DFT results

Al₂CuAsSe₂ [I-4m2, No. 119]
functional: HSE06 hybrid DFT
calculated minimum direct band gap: 1.85 eV

Sr3As4 [Fdd2]
functional: HSE06 hybrid DFT
calculated minimum direct band gap: 1.42 eV

rock-salt NaCl [Fm-3m, No. 225]
functional: HSE06 hybrid DFT
calculated minimum direct band gap: 6.65 eV
measured: band gap = 8.5 eV (NaCl structure, approximate value)

SnMn₂CaO₆ [R3, No. 146]
functional: r2SCAN+U
calculated minimum direct band gap: 1.71 eV

Ti₃Mn₂O₈ [P4₃32, No. 212]
functional: HSE06 hybrid DFT
calculated minimum direct band gap: 3.91 eV
mass density: 4.08 g/cm³
energy above the convex hull of competing phases: 8 meV/atom

AlKRb₂O₃ [C2/m, No. 12]
functional: HSE06 hybrid DFT
calculated minimum direct band gap: 4.37 eV

CrCuTeO₆ [Pnn2, No. 34]
functional: HSE06 hybrid DFT
calculated minimum direct band gap: 1.04 eV

trirutile Ta₂NiO₆
functional: r2SCAN meta-GGA
calculated minimum direct band gap: 2.78 eV

RbBS₃ [P2₁/c, No. 14]
functional: HSE06 hybrid DFT
calculated minimum direct band gap: 3.57 eV

Ba2ScCl7 [P21]
functional: HSE06 hybrid DFT
calculated minimum direct band gap: 5.06 eV

hauerite (MnS2) [Pa-3]
functional: HSE06 hybrid DFT
calculated minimum direct band gap: 2.40 eV

NaGaP [C2/m]
functional: HSE06 hybrid DFT
calculated minimum direct band gap: 1.39 eV

ZnCd₃Te₄ [I-42m, No. 121]
functional: HSE06+D3
calculated minimum direct band gap: 1.83 eV
bandgap calculated with spin–orbit coupling (SOC): 1.52 eV
mass density: 5.95 g/cm³
energy above the convex hull of competing phases: 2 meV/atom

HgAs₂O₆ [P-31m, No. 162]
functional: HSE06 hybrid DFT
calculated minimum direct band gap: 3.44 eV

Al₂SrSe₄ [Cccm, No. 66]
functional: HSE06 hybrid DFT
calculated minimum direct band gap: 4.07 eV

Cd₂Mg₂Te₃Se [C2, No. 5]
functional: HSE06 hybrid DFT
calculated minimum direct band gap: 2.32 eV

Hg₂P₂O₇·2H₂O [P-1, No. 2]
functional: HSE06 hybrid DFT
calculated minimum direct band gap: 3.81 eV

Ba3NiO4 [Pnnm]
functional: HSE06 hybrid DFT
calculated minimum direct band gap: 3.56 eV
mass density: 5.55 g/cm³
energy above the convex hull of competing phases: 213 meV/atom

Ag₂RbBr₃ [Cmcm, No. 63]
functional: HSE06 hybrid DFT
calculated minimum direct band gap: 3.18 eV
bandgap calculated with spin–orbit coupling (SOC): 3.11 eV

Ni₄Li₃SbO₈ [C2/m, No. 12]
functional: HSE06 hybrid DFT
calculated minimum direct band gap: 3.39 eV
mass density: 5.65 g/cm³
energy above the convex hull of competing phases: 36 meV/atom

RuGd₃O₇ [Cmc2₁, No. 36]
functional: HSE06 hybrid DFT
calculated minimum direct band gap: 2.32 eV
mass density: 7.83 g/cm³
energy above the convex hull of competing phases: 7 meV/atom

Zr₂Nd₂O₇ [Fd-3m, No. 227]
functional: HSE06 hybrid DFT
remark: 4f levels left out
calculated minimum direct band gap: 5.16 eV
bandgap calculated with spin–orbit coupling (SOC): 5.11 eV

SiSe [Pnma, No. 62]
functional: HSE06 hybrid DFT
calculated minimum direct band gap: 0.79 eV
bandgap calculated with spin–orbit coupling (SOC): 0.47 eV

ZnC₂O₄ [P2₁/c, No. 14]
functional: HSE06 hybrid DFT
calculated minimum direct band gap: 5.20 eV

modified spinel Mg₂SiO₄
functional: HSE06 hybrid DFT
calculated minimum direct band gap: 6.64 eV
measured: Mg2SiO4 (forsterite, olivine, Pnma): band gap = 8.8 eV (approximate)

wurtzite GaN [P6₃mc, No. 186]
functional: HSE06 hybrid DFT
calculated minimum direct band gap: 3.25 eV
measured: band gap = 3.45 eV (wurtzite, 298 K)

ZrAg₂Cs₂Te₄ [C222, No. 21]
functional: HSE06+D3
calculated minimum direct band gap: 2.26 eV
bandgap calculated with spin–orbit coupling (SOC): 1.82 eV
mass density: 5.83 g/cm³
energy above the convex hull of competing phases: -20 meV/atom

Fe₃Si₂O₈ [P2₁/c, No. 14]
functional: HSE06 hybrid DFT
calculated minimum direct band gap: 1.94 eV
mass density: 4.09 g/cm³
energy above the convex hull of competing phases: 62 meV/atom
measured: density = 4.09 g/cm³ (laihunite)

Li3BO3 [P21/c]
functional: HSE06 hybrid DFT
calculated minimum direct band gap: 7.27 eV

tetragonal ScKRb₂F₆
functional: HSE06 hybrid DFT
calculated minimum direct band gap: 8.88 eV

CrCl₂F [C2/m, No. 12]
functional: HSE06 hybrid DFT
calculated minimum direct band gap: 4.05 eV

MoCr₃La₂Sr₂O₁₂ [C2/m, No. 12]
functional: HSE06 hybrid DFT
calculated minimum direct band gap: 1.47 eV